Calculated properties

According to r2SCAN+rVV10, cubic zinc-blende AlN with 16.7% of the cations substituted by In and 16.7% by Y (stress-free, Al32In8Y8N48 SQS supercell, one configuration) has an effective coordination number (ECN) of Al of 4.0, an average length of bonds to Al of 1.914 Å, an effective coordination number (ECN) of Y of 4.0, an average length of bonds to Y of 2.214 Å, an effective coordination number (ECN) of In of 4.0 and an average length of bonds to In of 2.147 Å.
At the HSE06-D3//r2SCAN+rVV10 level, HNMe2 adsorbed on bare Si(111), with adatoms and rest atoms (2×2) (adsorbed without dissociation, 0.65/nm²) (remark: the same calculation in r2SCAN+rVV10 missed its lab check) shows an E_ads (negative for stable adsorption) of -1.46 eV.
At the rev-vdW-DF2 level, the reaction cyclo[CH2CH2CHCHCH2CHCHCH]* → cyclo[CH2CH2CHCHCHCHCHCH]* + H* on Al/Cu-terminated η2-CuAl(001) (axes b < c < a) (remark: not checked against measurements) shows a ΔEr (each adsorbed species calculated separately) of -0.08 eV.
According to HISS, the fluorine–fluorine complex (F_C–F_i) in 4H-silicon carbide (quasi-cubic C site, spin moment 1 μB in charge state +1 and 0 μB in charge state 0) (remark: such barriers missed their lab check, and real ones can be far lower) has an electron capture barrier Eb (classical, CCD, initial charge state q = +1) of 0.15 eV and an activation barrier for capture of an electron at charge +1, Marcus model of 0.13 eV.
At the r2SCAN level, an O atom (bonded to 2 In and 2 Ga at 1.85 to 2.25 Å) in a-InGaO (In:Ga = 1:2) (non-defective cell, melt-quench realization 4) (remark: such values missed their lab check; a learned potential made the glass) shows an electric quadrupole coupling constant C_Q of the O-17 nucleus of 2.02 MHz and an asymmetry parameter of the nuclear quadrupole interaction of 0.31.
According to r2SCAN, grain-boundary W in fcc Cu (Σ27 symmetric tilt, (115) plane, [1-10] axis) (Cu substitutional site, 2.6 Å off the boundary plane, 1 solute/1.00 nm²) (remark: this method missed its lab check) has an energy change on moving the solute from a substitutional site in bulk Cu to the segregation site of -0.05 eV.
At the PBEsol on r2SCAN geometries level, the recoil ejection of SiO2(OH)2 from the surface of Si0.5Ge0.5(100)-(2×1), with one H on each dimer atom, then modified (added O: 13.1 per nm²) (kick along the outward normal to the group SiO2(OH)2 as a whole with ligands that it shared with its neighbours, which has 1 O-Ge and 1 O-Si bonds to the surface and whose Si lies 1.80 Å below the highest atom, 1.22 nm² cell at 0 K) (remark: not checked against measurements) shows an unrelaxed removal energy of neutral SiO2(OH)2 (all atoms fixed) of 10.24 eV.
At the B3LYP-D4/C-PCM with no outer waters level, Bi(NH2OH)(OH)(H2O)6²⁺ (aq) (distorted dodecahedral, singlet, ligand bound by 1 amine N, protonated at O on N; ligand, in any protonation state: hydroxylamine) shows a distance from the Bi center to the coordinated amine nitrogen of 2.467 Å, a Bi–OOH distance of 2.197 Å, a shortest Bi–OH2 bond length of 2.485 Å and a length of the longest bismuth–water bond of 2.893 Å.
At the HSE06 on r2SCAN+rVV10 geometries level, antipolar orthorhombic HfO2 (Pbca) with 12.5 cat.% Al, 6.25 cat.% Si and charge-compensating oxygen vacancies (3.12% of O sites) (stress-free, Hf26Al4Si2O62 SQS supercell, one configuration) (remark: not checked against measurements) shows a computed band gap (counting any defect levels) of 5.52 eV.
According to r2SCAN+rVV10, a shorted PbTiO3 FeCAP (P4mm phase, (001) orientation) with RuO2-terminated SrRuO3(001) on both sides (17 cation planes thick, ending in PbO, cubic perovskite SrRuO3 strained to fit the film, abrupt single-domain model, with La in place of all the outermost cations at its top interface, polarized away from the top interface, reached by spontaneous reversal from the opposite polarity, planes counted from the interface that the polarization points away from) (remark: not checked against measurements) has a mean net Bader charge on the cations of cation layer 13 of 1.43 e, a mean net Bader charge on the cations of cation layer 14 of 2.30 e, a mean net Bader charge on the cations of cation layer 15 of 1.43 e, a mean net Bader charge on the cations of cation layer 16 of 2.29 e and a mean net Bader charge on the cations of cation layer 17 of 1.42 e.
According to r2SCAN on r2SCAN+rVV10 geometries, HfS2:N (space group P-3m1) with N substituting 2.08% of S, [N_S] = 6.2×10²⁰ cm⁻³ (ordered uncharged dopants in a bulk layered crystal, r2SCAN+rVV10-optimized lattice of the undoped material, spin-orbit effects ignored) (remark: the same calculation in HSE06 missed its lab check) has a plasma effective mass of holes (undoped host, rigid bands, same carrier density) of 0.843 m_0 and a ħω_p (unscreened, undoped host in the RBA, equal hole density) of 1.01 eV.
At the LAK on r2SCAN geometries level, a Zn atom (with a share of the trapped electrons; neighbours O at 1.96, 1.98 and 1.99 Å; nearest metal Zn at 2.34 Å; 4.86 Å from the defect) at interstitial H (charge -1; as a hydroxyl; nearest metals Zn at 2.3 Å, Zn at 2.3 Å, Zn at 2.6 Å, In at 2.6 Å and In at 2.6 Å) in a-InZnO (In:Zn = 1:5) (remark: such values missed their lab check; a learned potential made the glass; metals trap two of the electrons, and in HSE06 such forms are almost never as stable as charge +1) shows a nuclear quadrupole coupling constant C_Q of ⁶⁷Zn of 9.6 MHz and an asymmetry parameter of the nuclear quadrupole interaction of 0.85.
According to HSE06-D3(BJ) on r2SCAN+rVV10 geometries, an isolated Se atom on free-standing 1L h-BN with a hexagonal six-atom pore whose 6 rim atoms are each bonded to one H (remark: barely checked against measurements; a lower state that displaces an atom of the sheet isn't counted) has a binding energy Eb at the lowest-energy site (with respect to the isolated atom, positive for binding) of 0.70 eV and a lowest-energy-site energy relative to adsorption on the pristine layer of -0.22 eV.
At the r2SCAN level, an O vacancy holding one H (charge 0; as H on metal; the missing O was bonded to 4 Zn; nearest metals Zn at 1.5 Å, Zn at 1.6 Å, Zn at 1.8 Å, Zn at 2.4 Å and Zn at 3.5 Å) in a-GaZnO (Ga:Zn = 1:2) (remark: not checked against measurements; a learned potential made the glass; this form is never the stable one in HSE06) shows a root-mean-square width of the entire electron spin resonance spectrum arising from indium, gallium and hydrogen hyperfine interactions of 5.4 mT, an overall ESR hyperfine broadening from In, Ga and H nuclei (standard deviation σ, single dominant nucleus excluded) of 1.6 mT and a participation ratio (PR) of the spin density as a fraction of a roughly 160-atom cell of 0.052.
At the optB88-vdW//rev-vdW-DF2 level, the reaction TiCpCl3* + H* → TiCpCl2* + HCl* on Si-terminated TiSi(210) (axes b < c < a) (remark: this method puts whole depositions too far uphill) shows a ΔEr (each adsorbed species calculated separately) of 0.83 eV.
At the RPBE + defect scattering theory level, the rearranged defect that replaces one Pd with C in palladium monosilicide (Pnma) (remark: not checked against measurements; less reliable, as a host atom has left its site) shows a Δρ0,avg/c in the dilute limit of 35.7 μΩ cm per at.%.
At the binary-encounter-Bethe (BEB) theory on G0W0 levels//ωB97X-D3(BJ) level, gaseous Sn(iPr)(NMe2) (name: (dimethylamido)(isopropyl)tin) (remark: this method missed its lab check) shows a peak total electron-impact ionisation cross-section of 22.7 Å².
According to r2SCAN, an O atom (bonded to 1 In, 1 Ga and 2 Zn; 3.08 Å from the defect) at an O vacancy with one H 3.7 Å away (charge -1; as H on metal; the missing O was bonded to 4 In; the metals nearest to the vacant site are Ga at 1.7 Å, In at 1.7 Å, In at 1.8 Å, In at 3.2 Å and Zn at 3.6 Å) in amorphous 4:1:1 indium-gallium-zinc oxide (remark: such values missed their lab check; a learned potential made the glass; it may ionize in a larger cell; metals trap two of the electrons, and in HSE06 such forms are almost never as stable as charge +1) has an electric quadrupole coupling constant C_Q of the O-17 nucleus of 2.89 MHz and an asymmetry parameter of the nuclear quadrupole interaction of 0.62.
At the HISS + one-dimensional multiphonon theory with HSE06 coupling level, Sb on La's site in hexagonal La2O3 (P-3m1) (net spin 0 μB at charge +2 and 1 μB at charge +1, in a metastable form at charge +1) (remark: one charge is never the lowest (negative U); one vibration describes it poorly; other routes probably dominate; depends on where the coupling is taken; such values missed their lab check badly, and real capture can be far faster) shows a direct multiphonon electron capture cross-section at 300 K, charge state +2 of 1.1e-14 cm².
According to r2SCAN+rVV10//rev-vdW-DF2, dissociation of adsorbed OH into adsorbed H and O on Si-terminated Mo3Si(110) precovered with 17.7 Si per nm² (1.35 nm² of surface per periodic cell) (remark: not checked against measurements; the surface itself rearranges; the layer rearranges into a lower form than its reference; the search may have missed a lower arrangement of the layer) has a ΔEr (each adsorbed species calculated separately) of -0.86 eV.
At the r2SCAN ΔSCF on HSE06 geometries level, an O atom (bonded to 1 Ga at 1.82 Å, 1 Hf at 2.01 Å and 1 In at 2.19 Å; 2.2 Å from the defect's centre; 0.9 Å into the amorphous InGaZnO4 from the interface) at an O vacancy (charge 0; 0.9 Å into the amorphous InGaZnO4 from the interface) in a stack of amorphous HfO2 on amorphous InGaZnO4 (remark: atoms' shifts narrowly missed their lab check; one small model of the interface) shows an O 1s binding energy shift relative to the average inside the defect-free amorphous InGaZnO4 of -0.46 eV.
At the rev-vdW-DF2 level, the step in which adsorbed PtF6 and adsorbed Zn react to give adsorbed PtF5 and adsorbed ZnF on Pt(111) (remark: this method missed its lab check; a lower minimum lies just before the saddle; no saddle was found on the path; the top lies below the separated reactants or products) shows an E_max(proposed path) − ΣE(separately adsorbed reactants) of -0.28 eV.
According to LAK on r2SCAN geometries, a Ga atom (bonded to 5 O; to 6 O without the defect; 2.38 Å from the defect) at an O vacancy (charge +2; the missing O was bonded to 3 Ga; nearest metals Ga at 2.4 Å, Ga at 2.8 Å, Ga at 2.9 Å, Ga at 3.2 Å and Ga at 3.3 Å) in amorphous 1:4:1 indium-gallium-zinc oxide (remark: such values missed their lab check; a learned potential made the glass; includes a lasting rearrangement of the glass; the sign means little, as η is near 1) has a ⁷¹Ga NMR quadrupolar coupling parameter C_Q of 21.0 MHz.
According to rev-vdW-DF2 with HSE06 band edges, Au on B's site in cubic BAs (F-43m) (with the pure elements as reservoirs) (remark: not converged with the cell's size; not checked against measurements) has an E_form (EF at midgap) of 3.77 eV and a ground-state defect charge for EF − EV = Eg/2 of 0.00 e.